Task: estimate the GGA-PBEsol result for a neutral Al interstitial in YNi2Al2 (I4/mmm) (30-atom cell).
Answer: density of states within about 0.4 eV of the Fermi energy 0.652 states/eV per atom

Q: What does r²SCAN give for a neutral Fe vacancy defect (Vac_Fe) (site 4 of 4) in NbFe8Al3 (P3m1, no. 156) (36-site supercell, all Δμ = 0 relative to the elemental phases)?
A: The formation enthalpy is 1.37 eV.

Task: estimate the AM05 result for ordered WAl0.5In0.5O4 (C2/c, no. 15) (remark: doubtful: it includes the strain energy of another functional's geometry).
Answer: formation energy from the elements -2.06 eV atom⁻¹

Q: What does GGA-PBEsol give for a (10-10) film of Pt (about 10 Å thick)?
A: The computed E_gap is 0.00 eV.

Q: What does r²SCAN give for Pt2Zn4AlSi (P-6m2, no. 187)?
A: The average volume per atom is 15.2 Å³/atom.

Q: What does SOGGA11 give for Pd substituting for Co in CoSn2 (I4/mcm) (1 in 8)?
A: The density of states within about 0.4 eV of the Fermi energy is 0.515 states/eV per atom.

Task: estimate the vdW-DF3-opt2 result for Pb2CdSeTe2 (C2/m).
Answer: computed E_gap 0.17 eV

Q: What does r²SCAN give for GeSbTe3 (C2/m, no. 12) (remark: doubtful: it includes the strain energy of another functional's geometry)?
A: The formation energy from the elements is -0.02 eV atom⁻¹.

Q: What does vdW-DF-cx give for modified-fluorite RuO2?
A: The density of states within about 0.4 eV of the Fermi energy is 0.543 states/eV per atom.

Q: What does HSE06 give for a neutral Co vacancy defect (Vac_Co) (site 2 of 4) in Sc3ZrCo8 (R3m, no. 160) (36-site supercell, all Δμ = 0 relative to the elemental phases) (remark: doubtful: it includes the strain energy of another functional's geometry)?
A: The formation enthalpy is 0.95 eV.

Q: What does GGA-PBEsol give for Fe2Ru4MgGa (P4/mmm, no. 123)?
A: The average volume per atom is 13.1 Å³/atom.

Task: estimate the GGA-PBEsol result for the (110) surface of Co4Ni3 (Immm) (8.0 Å film).
Answer: computed E_gap 0.00 eV